First-principles data

AlInGaBAs₄ (space group Pm, no. 6), external pressure of 1.5 GPa; HSE; theoretical smallest direct gap: 1.067 eV